Computed values

formula & space group & system & theory & remark & defect formation energy [eV] \\
\hline
tetragonal strontium rhodium indium arsenide Sr$_{2}$Rh$_{4}$InAs$_{3}$ & P$\bar{4}$m2 & neutral Rh vacancy (V$_\text{Rh}$) (site 2 of 3), 30-atom supercell, referenced to the pure elements & HSE & doubtful: it includes the strain energy of another functional's geometry & 1.69 \\
pašavaite (Pd$_{3}$Pb$_{2}$Te$_{2}$) & - & neutral Pd vacancy (V$_\text{Pd}$) (9-fold site), 28-atom supercell, referenced to the pure elements & r²SCAN & - & 0.88 \\
tetragonal ScZr$_{3}$Rh$_{12}$ intermetallic & P4/mmm & neutral Rh vacancy (V$_\text{Rh}$) (site 1 of 5), 32-atom supercell, referenced to the pure elements & PET-MAD-S 1.6 (machine-learned potential) & - & 2.10 \\
monoclinic Ag$_{2}$In$_{2}$GeO$_{6}$ & C2/m & neutral In vacancy (V$_\text{In}$), 33-atom supercell, referenced to the pure elements & GGA-PBEsol & - & 6.28 \\